Computed values

## β-Si3N4(0001) with 6.0 Si-H and 6.0 NH per nm², etch step (*N)2(*NH)SiH + HF(g) + H2O(g) → (*N)2(*NH)SiF + H2(g) + H2O(g) (HF replacing H, with H2O as the proton's relay), 1.50 nm² surface cell
r2SCAN+rVV10 results
new Si–F bond length in the product: 1.60 angstrom

## zinc blende Zn0.67Mg0.33O with Sn on 2.08% of the cation sites and compensating vacancies on 2.08% of the cation sites, stress-free, one quasi-random Zn30Mg16SnO48 cell
r2SCAN+rVV10 results
O effective coordination number: 3.9
average bond distance of O to its bonded neighbors: 1.966 angstrom

## Ru segregated at the Σ9 (221)[11̄0] symmetric tilt grain boundary in bcc Mo, area per solute atom of 0.89 nm²
r2SCAN meta-GGA results
remark: this method missed its lab check
segregation energy at the preferred site with respect to the substitutional position in bulk Mo (negative = exothermic): -1.43 eV

## 8-formula-unit anatase TiO₂ supercell with 7 Sn substituted for Ti, single SQS, zero stress, space group P4̄2m, ideal anatase axes with a ≤ b
DFT (PBEsol) results
remark: the same calculation in r2SCAN+rVV10 missed its lab check
soft-mode frequency (E ∥ a): 241 cm⁻¹
soft-mode frequency along the b axis: 241 cm⁻¹
soft-mode frequency along the c axis: 429 cm⁻¹
a-axis soft-mode contribution normalized to the a-axis ionic dielectric constant: 0.27
soft-mode share of the b-axis lattice permittivity: 0.27
soft-mode share of the c-axis lattice permittivity: 0.87